Computed values

crystal & space group & case & theory & energy in LDA above the mixture of its competing phases [meV per atom] \\
\hline
Ba$_2$CaRuSb$_3$ (barium calcium ruthenium antimonide) & P1 & compare: mixture & LDA against the same mixture relaxed again & 73 \\
Cu8Si & Fm-3m & compare: mixture & LDA against the same mixture relaxed again & 23 \\
Ge$_2$O$_6$Si & P4$_2$/mnm & compare: mixture & LDA against the same mixture relaxed again & 11 \\
Sc6Co8Ir8Si7 & Fm-3m & compare: mixture & LDA against the same mixture relaxed again & 9 \\
NbMo$_2$N$_3$ (niobium molybdenum nitride) & Pmn2$_1$ & compare: mixture & LDA against the same mixture relaxed again & 10 \\
YPt4In & F-43m & compare: mixture & LDA against the same mixture relaxed again & 35 \\
Co8Pd & I4/mmm & compare: mixture & LDA against the same mixture relaxed again & 52 \\
AlC$_4$NSi$_4$ & P3m1 & compare: mixture & LDA against the same mixture relaxed again & 24 \\